Calculated properties

LAK on r2SCAN geometries run on amorphous Ga-Zn mixed oxide with a molar Ga-to-Zn ratio of 1:2, Ga atom (bonded to 4 O; 3.10 Å from the defect) at an O vacancy holding one H (charge -1; as H on metal; the missing O was bonded to 1 Ga and 3 Zn; nearest metals Zn at 1.8 Å, Zn at 1.9 Å, Zn at 1.9 Å, Ga at 2.3 Å and Zn at 3.2 Å) (remark: such values missed their lab check; a learned potential made the glass; metals trap two of the electrons, and in HSE06 such forms are almost never as stable as charge +1) finished: C_Q(⁷¹Ga) = -6.8 MHz
G0W0@ωB97X-D3(BJ)//ωB97X-D3(BJ) run on gaseous Rh(Me-amd)(CO)2, name: dicarbonyl(N,N'-dimethylacetamidinato)rhodium (remark: not checked against measurements) finished: BE of occupied level 13 (levels counted from the highest, degeneracies grouped) = 15.5 eV, BE of occupied level 14 (levels counted from the highest, degeneracies grouped) = 15.6 eV, BE of occupied level 15 (levels counted from the highest, degeneracies grouped) = 15.8 eV, BE of occupied level 16 (levels counted from the highest, degeneracies grouped) = 15.9 eV, BE of occupied level 17 (levels counted from the highest, degeneracies grouped) = 16.4 eV, BE of occupied level 18 (levels counted from the highest, degeneracies grouped) = 16.5 eV
ωB97X-D3(BJ) run on gaseous MoH(OSiF(OSiH3)2)(CO)5 finished: μ = 2.59 D
r2SCAN on HSE06 geometries run on wurtzite AlN (P63mc), Hf on Al's site next to Ti on Al's site, charge -1, spin 3/2, about C1 symmetry, nucleus: Al with 4 N at 1.82 to 1.91 Å, 3.12 Å from the atom with the most spin (remark: the ground state is unsure) finished: e²qQ/h of ²⁷Al = -3.37 MHz, ∫(ρ↑ − ρ↓) dV over the atom's Voronoi cell = 0.017 electrons